Relaxed structures from a DFT study of interstitial O near the interface of amorphous HfO2 on monolayer WS2

They can include metastable forms and reference structures, such as a clean host or a free molecule. Learned potentials proposed many of the starting structures, and made any amorphous part.

A periodic cell (H8Hf46O97S32W16, charge -2), relaxed in r2SCAN+rVV10:
199
Lattice="12.6808 0 0 0 10.9819 0 0 0 19.6542" pbc="T T T"
S 1.379 1.461 1.53
S 4.525 1.464 1.537
S 7.693 1.459 1.502
S 10.897 1.465 1.528
S 6.108 4.195 1.523
S 9.306 4.178 1.515
S 12.484 4.187 1.529
S 1.387 6.938 1.527
S 7.693 6.932 1.489
S 10.896 6.921 1.477
S 2.967 9.705 1.526
S 6.107 9.704 1.524
S 9.306 9.718 1.491
S 12.498 9.699 1.483
S 2.952 4.2 1.566
S 4.517 6.958 1.553
W 9.293 6.03 3.046
W 7.704 8.771 3.042
W 10.904 8.764 3.022
W 2.946 0.546 3.106
W 6.122 0.542 3.089
W 9.287 0.549 3.061
W 12.476 0.529 3.08
W 1.368 3.277 3.121
W 4.542 3.286 3.113
W 7.706 3.285 3.072
W 10.891 3.291 3.097
W 2.958 6.033 3.12
W 6.122 6.033 3.082
W 12.473 6.025 3.078
W 1.379 8.774 3.075
W 4.544 8.785 3.104
S 10.864 1.437 4.643
S 7.709 1.457 4.643
S 9.289 4.216 4.635
S 10.866 6.95 4.601
S 7.72 6.956 4.62
S 9.309 9.659 4.555
S 12.464 9.664 4.614
S 1.346 1.439 4.666
S 4.542 1.449 4.671
S 2.962 4.199 4.692
S 6.14 4.211 4.653
S 12.463 4.213 4.672
S 1.364 6.952 4.662
S 4.558 6.955 4.673
S 2.95 9.689 4.661
S 6.149 9.687 4.652
H 8.968 10.043 6.649
O 2.383 1.804 7.206
H 8.894 3.448 7.164
H 11.152 7.189 7.258
O 9.201 10.711 7.298
O 12.21 2.447 7.393
H 6.294 5.349 7.428
O 12.094 7.288 7.446
O 11.999 10.596 7.395
Hf 10.807 1.142 7.546
O 6.734 6.214 7.506
O 4.501 9.466 7.521
O 3.618 6.489 7.59
O 5.321 3.762 7.76
O 1.566 4.472 7.752
O 1.954 9.539 7.84
O 8.848 2.816 7.898
Hf 3.233 0.235 8.02
O 5.232 0.972 8.095
Hf 3.574 4.614 8.251
Hf 0.022 9.092 8.419
O 11.063 4.791 8.462
O 7.495 8.893 8.472
Hf 0.152 5.616 8.639
Hf 1.091 2.49 8.67
Hf 6.61 2.504 8.653
Hf 3.362 8.106 8.661
Hf 5.893 10.124 8.915
O 1.362 7.343 9.068
O 7.454 0.599 9.234
O 10.169 0.781 9.345
Hf 7.189 6.946 9.253
O 9.141 6.393 9.36
O 10.695 8.85 9.363
Hf 9.019 10.028 9.359
O 2.054 0.826 9.529
O 3.02 3.148 9.61
O 7.411 4.409 9.57
O 5.289 7.843 9.633
Hf 9.551 4.368 9.7
O 3.956 10.245 9.789
O 12.434 1.486 10.025
O 3.628 5.502 10.113
O 0.723 4.164 10.175
O 0.514 9.574 10.328
O 12.164 6.505 10.426
O 5.959 2.452 10.522
O 11.002 3.361 10.81
O 8.429 8.484 10.806
O 8.591 2.613 10.919
Hf 10.197 7.393 10.892
O 3.067 8.057 10.885
O 6.185 10.312 10.972
Hf 1.027 0.468 11.205
Hf 10.559 1.506 11.199
O 6.576 6.177 11.165
Hf 0.964 7.786 11.182
O 8.976 10.868 11.318
Hf 7.236 1.048 11.44
Hf 2.673 4.001 11.365
Hf 4.627 6.71 11.384
O 10.164 5.454 11.456
Hf 6.804 4.115 11.552
Hf 4.181 9.972 11.738
Hf 12.092 4.777 11.774
O 1.448 5.613 12.002
O 1.773 2.233 12.142
O 11.617 8.229 12.129
O 4.821 4.417 12.218
O 12.03 0.604 12.409
O 2.229 10.248 12.41
O 5.278 8.447 12.507
Hf 8.165 9.289 12.693
O 4.661 0.524 12.891
O 6.832 2.467 13.026
O 8.17 4.668 13.045
O 9.21 7.424 13.008
O 1.453 7.927 13.087
O 9.818 1.729 13.236
O 3.718 6.534 13.282
O 7.299 10.968 13.306
O 12.287 3.595 13.433
O 2.696 4.059 13.64
O 9.869 9.791 13.563
O 12.143 6.151 13.692
Hf 1.745 6.105 14.049
Hf 11.007 7.986 14.032
Hf 1.292 2.579 14.147
Hf 11.03 0.337 14.185
Hf 8.545 3.006 14.249
O 6 5.953 14.25
Hf 1.603 9.501 14.345
Hf 5.863 0.896 14.383
Hf 4.565 4.504 14.397
Hf 8.042 6.291 14.388
Hf 5.017 7.756 14.389
O 7.156 8.329 14.426
O 12.226 9.594 14.583
O 1.742 0.558 14.672
O 3.524 9.081 14.878
O 4.735 2.526 15.066
Hf 11.536 4.803 15.239
O 9.984 6.225 15.16
O 12.424 1.722 15.391
O 0.907 4.593 15.376
O 1.339 7.562 15.423
O 7.487 1.831 15.524
O 10.179 3.276 15.49
O 7.854 4.544 15.526
O 3.372 5.767 15.553
O 5.681 10.303 15.644
O 10.092 0.588 15.905
O 9.87 8.772 15.954
O 2.249 2.617 16.115
O 5.232 7.802 16.42
O 11.965 6.537 16.502
O 7.831 6.956 16.502
O 5.282 4.488 16.611
Hf 7.067 8.925 16.574
Hf 1.258 0.732 16.724
O 1.626 9.695 16.678
Hf 3.87 9.53 16.866
Hf 11.203 2.097 17.075
Hf 4.234 2.492 17.059
Hf 10.141 7.148 17.132
O 11.814 4.084 17.22
O 3.336 0.556 17.296
Hf 1.222 3.997 17.32
Hf 7.186 5.076 17.313
Hf 0.811 7.747 17.282
O 8.034 10.541 17.259
Hf 10.221 10.205 17.437
O 12.038 0.14 17.46
Hf 7.745 1.589 17.474
Hf 3.789 5.992 17.485
O 3.047 7.928 17.841
O 5.796 1.596 17.894
O 1.62 5.932 17.912
O 0.56 2.218 18.045
O 11.589 8.491 17.979
O 3.248 3.994 18.08
O 5.627 9.49 18.148
O 7.805 3.46 18.174
O 9.16 5.676 18.248
O 9.724 1.32 18.267
O 8.943 8.512 18.331
O 5.665 6.099 18.548
H 5.831 10.379 18.478
H 9.542 4.868 18.61
H 5.836 6.954 18.96
H 8.802 8.274 19.251

A periodic cell (H8Hf46O97S32W16), relaxed in r2SCAN+rVV10:
199
Lattice="12.6808 0 0 0 10.9819 0 0 0 19.6542" pbc="T T T"
S 1.377 1.423 1.521
S 4.524 1.428 1.528
S 7.69 1.423 1.491
S 10.893 1.427 1.514
S 9.302 4.149 1.501
S 2.95 4.163 1.549
S 6.106 4.164 1.512
S 12.482 4.153 1.508
S 1.384 6.905 1.504
S 4.518 6.925 1.541
S 7.693 6.907 1.486
S 10.889 6.893 1.468
S 2.969 9.671 1.513
S 6.111 9.67 1.527
S 9.3 9.678 1.489
S 12.491 9.667 1.471
W 9.29 5.996 3.039
W 7.706 8.738 3.049
W 10.902 8.734 3.018
W 2.948 0.509 3.096
W 6.119 0.512 3.083
W 9.284 0.514 3.05
W 12.472 0.493 3.07
W 1.367 3.245 3.104
W 4.539 3.252 3.099
W 7.704 3.253 3.058
W 10.887 3.258 3.077
W 2.953 5.997 3.099
W 6.122 5.999 3.073
W 12.471 5.993 3.057
W 1.377 8.739 3.057
W 4.54 8.75 3.094
S 7.708 1.429 4.631
S 10.857 1.41 4.623
S 6.138 4.175 4.641
S 9.289 4.179 4.623
S 12.459 4.184 4.645
S 1.361 6.917 4.641
S 7.719 6.917 4.616
S 10.868 6.912 4.588
S 9.313 9.632 4.566
S 12.47 9.63 4.599
S 2.944 9.65 4.649
S 6.142 9.657 4.648
S 1.345 1.403 4.651
S 4.538 1.419 4.662
S 2.959 4.168 4.673
S 4.55 6.915 4.655
H 9.005 10.09 6.688
H 11.222 7.536 6.997
H 8.943 3.439 7.178
O 11.761 10.604 7.237
O 2.489 2.041 7.282
O 12.046 2.533 7.278
O 9.05 10.795 7.344
H 6.241 5.412 7.427
O 12.099 7.567 7.399
Hf 10.655 1.194 7.519
O 6.684 6.269 7.549
O 1.525 4.72 7.624
O 3.595 6.557 7.665
O 5.284 3.836 7.837
O 4.328 9.749 7.795
O 8.87 2.814 7.92
O 1.917 9.787 7.96
O 5.202 1.057 8.225
Hf 3.196 0.514 8.276
Hf 3.542 4.669 8.309
Hf 0.975 2.861 8.369
O 10.967 4.954 8.361
Hf 12.645 9.345 8.436
O 7.561 8.916 8.491
Hf 0.046 5.833 8.571
Hf 3.231 8.196 8.628
Hf 6.607 2.585 8.675
Hf 5.991 10.148 8.847
O 0.852 0.748 9.056
O 1.272 7.519 9.061
O 7.477 0.644 9.272
Hf 7.177 6.974 9.279
O 10.361 0.742 9.416
O 9.101 6.439 9.442
O 10.693 8.872 9.448
Hf 9.072 10.049 9.414
O 2.854 3.132 9.632
O 7.442 4.43 9.586
O 5.277 8.053 9.575
Hf 9.576 4.407 9.668
O 0.077 1.74 9.887
O 0.532 4.333 9.912
O 3.708 5.478 10.19
O 3.101 0.213 10.293
O 12.145 6.57 10.45
O 0.423 9.673 10.423
O 5.935 2.52 10.526
O 11.051 3.248 10.689
O 3.037 8.281 10.753
O 5.751 10.561 10.767
O 8.405 8.534 10.878
O 8.543 2.625 10.995
Hf 10.188 7.378 10.969
O 6.462 6.208 11.137
Hf 1.157 0.497 11.208
Hf 0.864 7.904 11.197
Hf 10.353 1.538 11.331
Hf 4.584 6.96 11.312
O 8.884 10.911 11.341
Hf 7.111 1.048 11.432
O 10.22 5.382 11.422
Hf 2.921 3.962 11.502
Hf 6.815 4.139 11.588
Hf 12.166 4.709 11.679
Hf 4.02 10.193 11.852
O 1.506 5.427 11.985
O 1.826 2.253 12.162
O 11.624 8.249 12.176
O 12.042 0.706 12.298
O 4.865 4.196 12.327
O 5.18 8.599 12.504
O 2.07 10.254 12.528
Hf 8.25 9.286 12.79
O 6.856 2.416 13.048
O 8.181 4.663 13.048
O 9.261 7.39 13.024
O 4.525 0.62 13.055
O 1.516 7.881 13.054
O 3.75 6.523 13.151
O 7.108 10.857 13.185
O 9.798 1.682 13.305
O 12.306 3.572 13.393
O 9.938 9.814 13.571
O 2.762 4.026 13.721
O 12.184 6.137 13.659
Hf 1.784 6.067 14.018
Hf 11.046 7.928 14.102
Hf 11.158 0.344 14.187
Hf 1.316 2.575 14.177
O 6.01 5.942 14.216
Hf 8.534 3.003 14.297
Hf 8.043 6.275 14.409
Hf 5.01 7.737 14.357
O 7.163 8.307 14.409
Hf 1.6 9.446 14.414
Hf 5.887 0.884 14.462
Hf 4.631 4.458 14.475
O 12.239 9.567 14.612
O 1.71 0.529 14.719
O 3.551 9.091 14.877
O 4.774 2.491 15.157
Hf 11.559 4.77 15.191
O 9.982 6.154 15.152
O 12.43 1.75 15.39
O 0.934 4.567 15.361
O 1.373 7.527 15.404
O 7.514 1.779 15.55
O 10.179 3.261 15.483
O 7.8 4.514 15.527
O 3.441 5.84 15.496
O 5.707 10.302 15.694
O 10.154 0.543 15.864
O 9.88 8.71 15.919
O 2.253 2.59 16.146
O 11.969 6.58 16.39
O 5.247 7.794 16.384
O 7.843 6.917 16.489
O 5.277 4.493 16.625
Hf 7.084 8.885 16.605
O 1.635 9.664 16.686
Hf 1.269 0.714 16.759
Hf 3.897 9.507 16.88
Hf 11.205 2.091 17.076
Hf 4.224 2.456 17.125
Hf 10.15 7.103 17.129
O 11.81 4.102 17.188
O 8.062 10.521 17.215
O 3.335 0.528 17.339
Hf 1.214 3.986 17.325
Hf 7.19 5.063 17.344
Hf 0.813 7.731 17.267
Hf 10.236 10.178 17.402
O 12.053 0.119 17.452
Hf 7.738 1.554 17.522
Hf 3.798 5.989 17.471
O 3.069 7.909 17.835
O 5.796 1.575 17.945
O 1.609 5.929 17.873
O 0.527 2.219 18.049
O 11.582 8.45 17.966
O 3.24 4.003 18.078
O 9.731 1.282 18.24
O 7.822 3.436 18.167
O 5.657 9.413 18.169
O 9.154 5.656 18.256
O 8.922 8.488 18.283
O 5.667 6.099 18.534
H 5.862 10.272 18.568
H 9.528 4.863 18.657
H 5.83 6.925 19.005
H 8.78 8.286 19.213

A periodic cell (H8Hf46O97S32W16), relaxed in r2SCAN+rVV10:
199
Lattice="12.6808 0 0 0 10.9819 0 0 0 19.6542" pbc="T T T"
S 1.39 1.414 1.519
S 4.536 1.419 1.526
S 7.702 1.414 1.488
S 10.905 1.418 1.511
S 9.314 4.14 1.498
S 12.495 4.144 1.506
S 2.963 4.154 1.547
S 6.118 4.155 1.509
S 1.397 6.897 1.503
S 4.53 6.916 1.54
S 7.705 6.898 1.484
S 10.901 6.884 1.466
S 2.981 9.662 1.512
S 6.123 9.661 1.526
S 9.313 9.668 1.487
S 12.504 9.657 1.469
W 9.296 0.505 3.048
W 9.302 5.987 3.036
W 7.718 8.729 3.048
W 10.915 8.725 3.017
W 2.96 0.499 3.094
W 6.131 0.503 3.081
W 12.484 0.484 3.067
W 1.38 3.236 3.101
W 4.551 3.243 3.098
W 7.717 3.244 3.055
W 10.899 3.249 3.074
W 2.965 5.988 3.098
W 6.134 5.99 3.071
W 12.484 5.984 3.055
W 1.39 8.73 3.055
W 4.552 8.741 3.093
S 1.357 1.394 4.649
S 7.721 1.421 4.628
S 10.869 1.401 4.62
S 6.151 4.165 4.638
S 9.301 4.169 4.62
S 12.471 4.175 4.642
S 1.373 6.908 4.639
S 7.732 6.908 4.614
S 10.88 6.903 4.586
S 2.957 9.641 4.647
S 6.155 9.648 4.646
S 9.326 9.624 4.564
S 12.483 9.622 4.597
S 4.55 1.41 4.66
S 2.971 4.159 4.671
S 4.562 6.905 4.653
H 9.011 10.088 6.685
H 11.227 7.537 6.994
H 8.947 3.439 7.175
O 11.765 10.603 7.234
O 2.494 2.042 7.28
O 12.05 2.532 7.276
O 9.055 10.794 7.34
H 6.246 5.412 7.424
O 12.103 7.567 7.396
Hf 10.659 1.193 7.516
O 6.689 6.269 7.546
O 1.529 4.721 7.621
O 3.599 6.557 7.663
O 5.288 3.837 7.834
O 4.332 9.749 7.792
O 8.874 2.814 7.917
O 1.921 9.788 7.957
O 5.206 1.058 8.222
Hf 3.2 0.514 8.273
Hf 3.546 4.669 8.306
Hf 0.979 2.861 8.367
O 10.971 4.954 8.359
Hf 12.65 9.345 8.434
O 7.565 8.916 8.488
Hf 0.05 5.833 8.569
Hf 3.235 8.196 8.626
Hf 6.611 2.586 8.673
Hf 5.996 10.149 8.844
O 0.857 0.749 9.054
O 1.277 7.52 9.059
O 7.482 0.644 9.269
Hf 7.181 6.974 9.276
O 10.366 0.742 9.413
O 9.106 6.44 9.439
O 10.698 8.872 9.445
Hf 9.076 10.049 9.412
O 2.859 3.132 9.63
O 7.446 4.431 9.584
O 5.281 8.053 9.572
Hf 9.58 4.408 9.665
O 0.082 1.741 9.885
O 0.536 4.334 9.91
O 3.712 5.479 10.188
O 3.106 0.213 10.29
O 12.15 6.57 10.447
O 0.428 9.674 10.421
O 5.94 2.521 10.524
O 11.055 3.248 10.686
O 3.041 8.282 10.75
O 5.755 10.562 10.765
O 8.409 8.535 10.875
O 8.548 2.625 10.992
Hf 10.192 7.378 10.967
O 6.466 6.208 11.135
Hf 1.162 0.498 11.206
Hf 0.869 7.904 11.195
Hf 10.358 1.538 11.328
Hf 4.588 6.96 11.309
O 8.889 10.911 11.338
Hf 7.115 1.049 11.429
O 10.224 5.382 11.42
Hf 2.925 3.963 11.5
Hf 6.819 4.14 11.586
Hf 12.171 4.71 11.676
Hf 4.024 10.194 11.849
O 1.511 5.428 11.983
O 1.831 2.253 12.16
O 11.629 8.25 12.173
O 12.047 0.707 12.295
O 4.869 4.197 12.324
O 5.185 8.599 12.501
O 2.074 10.255 12.525
Hf 8.254 9.286 12.788
O 6.861 2.416 13.045
O 8.185 4.663 13.045
O 9.265 7.391 13.021
O 4.529 0.621 13.053
O 3.754 6.524 13.149
O 1.52 7.882 13.052
O 7.112 10.858 13.183
O 9.802 1.683 13.302
O 12.311 3.573 13.391
O 9.942 9.815 13.569
O 2.767 4.027 13.719
O 12.189 6.137 13.656
Hf 1.788 6.067 14.015
Hf 11.05 7.928 14.1
Hf 11.162 0.345 14.184
Hf 1.321 2.575 14.175
O 6.015 5.943 14.214
Hf 8.539 3.004 14.294
Hf 8.047 6.275 14.406
Hf 5.015 7.738 14.355
O 7.168 8.307 14.407
Hf 1.604 9.446 14.411
Hf 5.891 0.884 14.459
Hf 4.635 4.459 14.473
O 12.244 9.568 14.61
O 1.714 0.529 14.717
O 3.555 9.091 14.875
O 4.778 2.491 15.155
Hf 11.563 4.771 15.189
O 9.986 6.154 15.15
O 12.434 1.75 15.388
O 0.938 4.568 15.358
O 1.378 7.528 15.402
O 7.519 1.779 15.547
O 10.183 3.261 15.48
O 7.804 4.515 15.525
O 3.446 5.841 15.494
O 5.712 10.302 15.691
O 10.158 0.544 15.862
O 9.884 8.71 15.916
O 2.257 2.59 16.144
O 11.973 6.58 16.388
O 5.251 7.795 16.383
O 7.847 6.918 16.486
O 5.281 4.494 16.622
Hf 7.088 8.886 16.603
O 1.639 9.664 16.684
Hf 1.273 0.714 16.757
Hf 3.901 9.507 16.878
Hf 11.21 2.092 17.074
Hf 4.228 2.457 17.123
Hf 10.154 7.103 17.127
O 11.815 4.102 17.185
O 8.066 10.522 17.212
O 3.339 0.528 17.337
Hf 1.219 3.986 17.323
Hf 7.195 5.063 17.341
Hf 0.817 7.732 17.264
O 12.057 0.12 17.45
Hf 10.241 10.178 17.399
Hf 7.743 1.555 17.52
Hf 3.802 5.99 17.469
O 3.073 7.91 17.833
O 5.8 1.575 17.943
O 1.614 5.929 17.871
O 0.531 2.219 18.047
O 11.585 8.45 17.964
O 3.244 4.004 18.075
O 9.735 1.282 18.238
O 7.827 3.437 18.165
O 5.66 9.415 18.167
O 9.158 5.657 18.254
O 8.925 8.488 18.279
O 5.672 6.098 18.532
H 5.865 10.275 18.564
H 9.532 4.863 18.655
H 5.835 6.924 19.004
H 8.784 8.287 19.21

A periodic cell (H8Hf46O97S32W16), relaxed in r2SCAN+rVV10:
199
Lattice="12.6808 0 0 0 10.9819 0 0 0 19.6542" pbc="T T T"
S 10.932 6.904 1.448
S 12.54 9.67 1.45
S 1.429 1.433 1.498
S 4.565 1.439 1.516
S 7.722 1.434 1.468
S 10.937 1.438 1.485
S 2.997 4.178 1.538
S 6.143 4.177 1.498
S 9.338 4.164 1.474
S 12.53 4.17 1.483
S 1.431 6.919 1.494
S 4.558 6.938 1.537
S 7.728 6.916 1.472
S 3.012 9.68 1.506
S 6.148 9.679 1.517
S 9.341 9.684 1.462
W 9.319 0.521 3.016
W 12.523 0.5 3.038
W 7.746 3.264 3.037
W 10.929 3.278 3.043
W 9.332 6.008 3.018
W 12.514 6.006 3.04
W 1.419 8.75 3.049
W 7.748 8.749 3.032
W 10.944 8.746 2.997
W 2.992 0.519 3.084
W 6.159 0.523 3.07
W 1.409 3.255 3.083
W 4.582 3.262 3.089
W 2.994 6.009 3.093
W 6.162 6.01 3.063
W 4.58 8.76 3.09
S 9.357 9.647 4.543
S 1.384 1.414 4.628
S 7.755 1.44 4.608
S 10.899 1.423 4.567
S 6.184 4.183 4.628
S 9.334 4.191 4.597
S 12.499 4.193 4.621
S 1.399 6.927 4.632
S 7.764 6.928 4.601
S 10.909 6.926 4.568
S 12.507 9.647 4.585
S 2.984 9.663 4.644
S 6.188 9.668 4.637
S 4.58 1.43 4.653
S 2.997 4.175 4.662
S 4.592 6.923 4.651
H 8.899 9.998 6.732
H 11.222 7.489 7.031
H 8.877 3.464 7.139
O 2.429 2.032 7.245
Hf 10.601 1.256 7.253
O 12.007 2.548 7.315
O 11.763 10.7 7.31
H 6.246 5.414 7.448
O 12.115 7.544 7.392
O 9.072 10.713 7.35
O 1.524 4.748 7.624
O 6.672 6.282 7.567
O 3.573 6.618 7.636
O 8.842 2.775 7.824
O 5.265 3.868 7.786
O 4.237 9.774 7.86
O 1.818 9.762 7.996
O 5.095 1.074 8.284
Hf 3.534 4.721 8.275
Hf 3.028 0.507 8.354
Hf 0.985 2.836 8.371
O 10.965 4.929 8.401
O 7.526 8.959 8.523
Hf 12.556 9.337 8.486
Hf 0.043 5.815 8.588
Hf 6.516 2.566 8.666
Hf 3.183 8.202 8.67
Hf 5.922 10.192 8.881
O 1.237 7.492 9.108
O 7.431 0.663 9.254
O 10.127 1.012 9.27
O 1.038 1.095 9.32
Hf 7.153 7.029 9.281
O 10.608 8.688 9.363
Hf 9.086 10.03 9.411
O 9.032 6.343 9.486
O 2.935 3.187 9.587
O 7.431 4.327 9.572
O 5.244 8.061 9.598
Hf 9.557 4.319 9.679
O 0.567 4.245 9.931
O 11.132 0.175 9.968
O 3.646 5.548 10.159
O 3.12 0.156 10.358
O 0.417 9.657 10.437
O 5.896 2.514 10.546
O 12.125 6.498 10.476
O 11.119 3.125 10.651
O 3.01 8.265 10.806
O 5.748 10.55 10.812
O 8.408 8.524 10.868
Hf 10.153 7.296 10.958
O 8.539 2.638 11.066
O 6.454 6.191 11.099
Hf 1.113 0.504 11.235
Hf 0.836 7.865 11.218
Hf 4.573 6.941 11.328
O 8.834 10.92 11.312
Hf 7.071 1.057 11.442
Hf 10.313 1.509 11.428
Hf 2.88 3.991 11.447
O 10.211 5.278 11.423
Hf 6.797 4.136 11.575
Hf 12.16 4.639 11.665
Hf 3.992 10.163 11.889
O 1.47 5.453 11.983
O 1.749 2.304 12.104
O 11.581 8.227 12.15
O 4.826 4.255 12.287
O 12.088 0.798 12.403
O 5.204 8.576 12.509
O 2.042 10.253 12.544
Hf 8.23 9.285 12.78
O 9.229 7.373 13.011
O 4.5 0.606 13.086
O 6.812 2.428 13.066
O 8.146 4.671 13.059
O 1.47 7.885 13.078
O 3.716 6.542 13.176
O 7.11 10.87 13.203
O 9.78 1.668 13.366
O 12.267 3.582 13.418
O 9.925 9.821 13.546
O 2.733 4.017 13.701
O 12.162 6.148 13.688
Hf 1.754 6.064 14.026
Hf 11.017 7.92 14.082
Hf 11.16 0.328 14.238
Hf 1.278 2.576 14.166
O 5.984 5.944 14.218
Hf 8.502 3.015 14.31
Hf 8.016 6.277 14.415
Hf 4.997 7.743 14.362
O 7.157 8.312 14.416
Hf 1.578 9.445 14.426
Hf 5.868 0.885 14.47
Hf 4.597 4.458 14.456
O 12.212 9.544 14.626
O 1.668 0.533 14.722
O 3.534 9.099 14.872
O 4.755 2.502 15.154
Hf 11.532 4.777 15.209
O 9.961 6.172 15.157
O 12.406 1.763 15.413
O 0.908 4.561 15.363
O 1.365 7.521 15.425
O 10.148 3.274 15.505
O 7.781 4.522 15.539
O 3.407 5.809 15.505
O 7.493 1.789 15.565
O 5.693 10.299 15.703
O 10.129 0.55 15.89
O 9.846 8.727 15.928
O 2.233 2.591 16.142
O 11.949 6.57 16.425
O 5.226 7.795 16.39
O 7.816 6.92 16.498
O 5.259 4.495 16.632
Hf 7.071 8.892 16.608
O 1.616 9.668 16.691
Hf 1.253 0.721 16.767
Hf 3.879 9.507 16.882
Hf 11.185 2.099 17.096
Hf 4.207 2.465 17.121
Hf 10.126 7.116 17.13
O 11.794 4.101 17.205
O 8.039 10.528 17.241
O 3.32 0.53 17.337
Hf 1.198 3.986 17.328
Hf 0.794 7.73 17.278
Hf 7.165 5.068 17.353
Hf 10.213 10.182 17.426
O 12.034 0.125 17.464
Hf 7.72 1.563 17.535
Hf 3.778 5.986 17.471
O 3.051 7.91 17.841
O 1.593 5.927 17.885
O 5.775 1.583 17.951
O 11.554 8.463 17.974
O 0.517 2.221 18.064
O 3.221 4 18.085
O 7.801 3.445 18.184
O 5.635 9.412 18.176
O 9.712 1.288 18.264
O 9.14 5.662 18.256
O 8.891 8.486 18.292
O 5.646 6.111 18.541
H 9.522 4.862 18.636
H 5.843 10.275 18.566
H 5.802 6.965 18.964
H 8.737 8.255 19.213

A periodic cell (H8Hf46O97S32W16), relaxed in r2SCAN+rVV10:
199
Lattice="12.6808 0 0 0 10.9819 0 0 0 19.6542" pbc="T T T"
S 1.446 1.181 1.522
S 4.592 1.185 1.537
S 7.755 1.18 1.497
S 10.956 1.183 1.521
S 6.167 3.93 1.512
S 9.368 3.917 1.49
S 12.553 3.92 1.505
S 1.456 6.669 1.514
S 7.754 6.676 1.496
S 10.957 6.663 1.47
S 3.039 9.43 1.528
S 6.178 9.419 1.542
S 9.363 9.435 1.522
S 12.56 9.422 1.48
S 3.02 3.923 1.555
S 4.578 6.687 1.563
W 9.357 5.76 3.037
W 10.969 8.493 3.033
W 3.015 0.267 3.105
W 6.185 0.269 3.093
W 9.347 0.278 3.067
W 12.542 0.252 3.072
W 1.434 3.006 3.103
W 4.606 3.012 3.107
W 7.772 3.017 3.053
W 10.955 3.027 3.069
W 3.016 5.756 3.112
W 6.189 5.759 3.081
W 12.539 5.758 3.059
W 1.446 8.499 3.069
W 4.605 8.51 3.116
W 7.768 8.496 3.075
S 7.771 1.199 4.637
S 10.933 1.185 4.626
S 6.21 3.931 4.643
S 9.357 3.943 4.614
S 12.527 3.95 4.638
S 7.79 6.667 4.628
S 10.934 6.668 4.595
S 9.379 9.395 4.59
S 12.538 9.391 4.604
S 1.411 1.165 4.652
S 4.604 1.18 4.671
S 3.022 3.926 4.68
S 1.424 6.678 4.651
S 4.618 6.667 4.667
S 3.008 9.412 4.667
S 6.205 9.419 4.67
H 9.141 10.014 6.696
H 8.619 3.606 7.103
H 11.188 7.387 7.076
O 2.455 2.02 7.21
O 12.079 10.538 7.156
O 12.104 2.567 7.312
O 9.267 10.728 7.334
Hf 10.945 1.051 7.417
H 6.259 5.523 7.407
O 12.095 7.452 7.399
O 1.553 4.787 7.619
O 6.651 6.398 7.571
O 3.589 6.701 7.55
O 5.272 3.962 7.733
O 8.545 3.08 7.912
O 4.294 9.794 7.852
O 1.907 9.746 8.034
Hf 3.563 4.834 8.229
Hf 3.069 0.507 8.33
O 5.104 1.132 8.262
Hf 1.084 2.869 8.352
O 11.006 4.922 8.42
O 7.541 9.025 8.526
Hf 12.668 9.201 8.471
Hf 0.063 5.805 8.606
Hf 6.482 2.677 8.651
Hf 3.262 8.216 8.703
Hf 5.946 10.252 8.889
O 1.276 7.5 9.096
O 7.411 0.733 9.233
O 9.856 1.3 9.203
O 1.068 1.137 9.312
Hf 7.151 7.048 9.322
O 9.085 6.456 9.415
O 10.653 8.829 9.379
Hf 9.075 10.112 9.389
O 2.99 3.265 9.533
O 11.058 0.48 9.563
Hf 9.496 4.412 9.635
O 7.332 4.588 9.646
O 5.252 8.094 9.636
O 0.684 4.283 10.024
O 3.604 5.686 10.089
O 3.146 0.191 10.334
O 12.12 6.571 10.448
O 0.423 9.697 10.403
O 5.894 2.62 10.549
O 11.111 3.255 10.621
O 5.773 10.627 10.824
Hf 10.16 7.393 10.943
O 3.016 8.305 10.859
O 8.424 8.614 10.858
O 8.513 2.777 11.013
Hf 1.131 0.543 11.219
O 6.491 6.354 11.216
Hf 0.86 7.904 11.24
O 8.878 0.039 11.275
Hf 10.299 1.635 11.35
Hf 7.077 1.163 11.411
Hf 2.744 4.098 11.356
O 10.178 5.381 11.413
Hf 4.565 6.933 11.407
Hf 6.754 4.263 11.594
Hf 12.116 4.743 11.674
Hf 4.005 10.202 11.87
O 1.445 5.641 11.973
O 1.741 2.365 12.081
O 11.59 8.294 12.139
O 4.755 4.514 12.202
O 12.03 0.832 12.263
O 5.223 8.642 12.501
O 2.053 10.322 12.54
Hf 8.219 9.374 12.767
O 6.782 2.537 13.046
O 9.229 7.471 13.009
O 4.489 0.649 13.084
O 8.134 4.769 13.063
O 1.435 7.985 13.109
O 7.136 0.01 13.181
O 9.782 1.801 13.292
O 3.7 6.676 13.285
O 12.271 3.663 13.39
O 9.916 9.918 13.52
O 2.704 4.13 13.638
O 12.141 6.229 13.694
Hf 1.728 6.162 14.046
Hf 11.007 8.022 14.071
Hf 11.147 0.439 14.172
Hf 1.292 2.674 14.15
O 5.968 6.059 14.244
Hf 8.489 3.111 14.291
Hf 5.854 0.976 14.445
Hf 4.556 4.593 14.445
Hf 8.014 6.372 14.413
Hf 5.031 7.897 14.382
O 7.177 8.415 14.423
Hf 1.569 9.543 14.432
O 12.204 9.667 14.587
O 1.678 0.63 14.7
O 3.517 9.182 14.889
O 4.745 2.616 15.111
Hf 11.516 4.864 15.215
O 9.957 6.266 15.159
O 12.406 1.851 15.371
O 0.887 4.638 15.351
O 1.335 7.615 15.443
O 7.484 1.884 15.542
O 10.141 3.355 15.481
O 7.786 4.615 15.535
O 3.329 5.816 15.56
O 5.691 10.354 15.65
O 10.132 0.637 15.833
O 9.876 8.807 15.897
O 2.241 2.693 16.119
O 5.214 7.883 16.418
O 11.941 6.628 16.463
O 7.816 7.016 16.499
O 5.255 4.584 16.627
Hf 7.06 8.987 16.627
Hf 1.257 0.815 16.746
O 1.604 9.761 16.696
Hf 3.859 9.593 16.892
Hf 11.187 2.177 17.063
Hf 4.21 2.571 17.09
Hf 10.118 7.203 17.13
O 11.79 4.169 17.197
O 8.044 10.629 17.187
O 3.319 0.626 17.308
Hf 1.198 4.075 17.317
Hf 7.167 5.155 17.347
Hf 0.782 7.813 17.298
O 12.031 0.216 17.428
Hf 10.217 10.272 17.374
Hf 7.718 1.658 17.507
Hf 3.768 6.063 17.495
O 5.77 1.658 17.911
O 1.581 6.008 17.904
O 3.031 7.995 17.851
O 0.528 2.302 18.04
O 11.539 8.558 17.969
O 3.218 4.079 18.092
O 9.712 1.375 18.223
O 7.79 3.528 18.18
O 9.143 5.737 18.249
O 5.617 9.582 18.165
O 8.871 8.595 18.259
O 5.657 6.177 18.54
H 5.797 10.476 18.5
H 9.525 4.944 18.643
H 5.823 6.989 19.033
H 8.761 8.47 19.207
